First-principles data

## Cu₂HgGeS₄(110) (I4̄2m) on ScTaO₄(110) (P2/c)
r²SCAN+rVV10 with HSE06 band edges results
band offset VBM(film) − VBM(substrate): 2.56 eV
band offset CBM(film) − CBM(substrate): -2.15 eV

## Pn-3m Cu2O(110) on P213 FeSi(110)
r²SCAN+rVV10 with HSE06 band edges results
band offset VBM(film) − VBM(substrate): -0.464 eV
band offset CBM(film) − CBM(substrate): 0.0328 eV

## TiNiSn(100) (F4̄3m) on MgSe(100) (Fm3̄m)
r²SCAN+rVV10 with HSE06 band edges results
band offset VBM(film) − VBM(substrate): 1.54 eV
band offset CBM(film) − CBM(substrate): -0.397 eV

## P-4m2 Ga2AsP(112) [zincblende (110)] on Pna21 MgGeN2(010)
r²SCAN+rVV10 with HSE06 band edges results
band offset VBM(film) − VBM(substrate): 1.81 eV
band offset CBM(film) − CBM(substrate): -0.595 eV

## ZrGeTe₄(010) (Cmc2₁) on AlInP₂(100) (P4̄m2) [zincblende (110)]
r²SCAN+rVV10 with HSE06 band edges results
band offset VBM(film) − VBM(substrate): 0.428 eV
band offset CBM(film) − CBM(substrate): -1.12 eV

## GaP(100) (F4̄3m) on LiF(100) (Fm3̄m)
r²SCAN+rVV10 with HSE06 band edges results
band offset VBM(film) − VBM(substrate): 5.37 eV
band offset CBM(film) − CBM(substrate): -4.26 eV

## CaZn₂P₂(101̄1) (P3̄m1) on SnO₂(100) (P4₂/mnm)
r²SCAN+rVV10 with HSE06 band edges results
band offset VBM(film) − VBM(substrate): 3.39 eV
band offset CBM(film) − CBM(substrate): 2.04 eV

## Rb₂HgO₂(001) (I4/mmm) on SrSnO₃(010) (Pnma)
r²SCAN+rVV10 with HSE06 band edges results
band offset VBM(film) − VBM(substrate): -0.952 eV
band offset CBM(film) − CBM(substrate): -1.13 eV

## PrScO₃(101) (Pnma) on SrTiO₃(100) (Pm3̄m), lattice match 3
r²SCAN+rVV10 with HSE06 band edges results
remark: 4f levels left out
band offset VBM(film) − VBM(substrate): 0.0850 eV
band offset CBM(film) − CBM(substrate): 2.82 eV

## AgGaS₂(101) (I4̄2d) on PbTiO₃(110) (Pm3̄m)
r²SCAN+rVV10 with HSE06 band edges results
band offset VBM(film) − VBM(substrate): 0.543 eV
band offset CBM(film) − CBM(substrate): 0.107 eV

## BaTiO₃(100) (Amm2) on SrZrO₃(100) (Pm3̄m)
r²SCAN+rVV10 with HSE06 band edges results
band offset VBM(film) − VBM(substrate): 0.0139 eV
band offset CBM(film) − CBM(substrate): -1.32 eV

## F-43m YPtSb(110) on Fm-3m RbBr(100)
r²SCAN+rVV10 with HSE06 band edges results
band offset VBM(film) − VBM(substrate): 4.78 eV
band offset CBM(film) − CBM(substrate): 0.0598 eV

## P2/c InTaO4(110) on Cmc21 Cs2S3(010)
r²SCAN+rVV10 with HSE06 band edges results
band offset VBM(film) − VBM(substrate): -3.30 eV
band offset CBM(film) − CBM(substrate): -0.358 eV

## InP(110) (F4̄3m) on YCuO₂(112̄2) (P6₃/mmc), lattice match 2
r²SCAN+rVV10 with HSE06 band edges results
band offset VBM(film) − VBM(substrate): 1.07 eV
band offset CBM(film) − CBM(substrate): -1.48 eV

## P-4m2 InGaP2(001) [zincblende (100)] on I-42m Cu2HgGeS4(001)
r²SCAN+rVV10 with HSE06 band edges results
band offset VBM(film) − VBM(substrate): 0.990 eV
band offset CBM(film) − CBM(substrate): 1.69 eV

## TlF₃(010) (Pnma) on Ga₂O₃(100) (C2/m)
r²SCAN+rVV10 with HSE06 band edges results
band offset VBM(film) − VBM(substrate): -2.67 eV
band offset CBM(film) − CBM(substrate): -3.60 eV

## Cs₂TeBr₆(111) (Fm3̄m) on TeO₂(110) (P4₁2₁2)
r²SCAN+rVV10 with HSE06 band edges results
band offset VBM(film) − VBM(substrate): 0.199 eV
band offset CBM(film) − CBM(substrate): -1.49 eV

## HfO₂(100) (P4₂/nmc) on BiVO₄(010) (C2/c), lattice match 2
r²SCAN+rVV10 with HSE06 band edges results
band offset VBM(film) − VBM(substrate): -0.357 eV
band offset CBM(film) − CBM(substrate): 2.81 eV

## BaAl₂Te₄(100) (P4/nbm) on WSe₂(0001) (P6₃/mmc)
r²SCAN+rVV10 with HSE06 band edges results
band offset VBM(film) − VBM(substrate): -0.648 eV
band offset CBM(film) − CBM(substrate): -0.0520 eV

## BiI₃(0001) (R3̄) on Bi₂Te₃(0001) (R3̄m)
r²SCAN+rVV10 with HSE06 band edges results
band offset VBM(film) − VBM(substrate): -1.36 eV
band offset CBM(film) − CBM(substrate): 0.383 eV

## Rb₂S(111) (Fm3̄m) on InSe(0001) (P6₃/mmc)
r²SCAN+rVV10 with HSE06 band edges results
band offset VBM(film) − VBM(substrate): 1.10 eV
band offset CBM(film) − CBM(substrate): 2.93 eV

## P63/mmc BaAgP(10-12) on Pnma GeSe(100), fit 2
r²SCAN+rVV10 with HSE06 band edges results
band offset VBM(film) − VBM(substrate): 0.718 eV
band offset CBM(film) − CBM(substrate): 0.121 eV

## Cmce BaB2Se6(001) on Cc Cu2GeSe3(010)
r²SCAN+rVV10 with HSE06 band edges results
band offset VBM(film) − VBM(substrate): -0.605 eV
band offset CBM(film) − CBM(substrate): 1.50 eV

## Ca₂ZnN₂(001) (I4/mmm) on SnO₂(100) (P4₂/mnm)
r²SCAN+rVV10 with HSE06 band edges results
band offset VBM(film) − VBM(substrate): 3.24 eV
band offset CBM(film) − CBM(substrate): 1.99 eV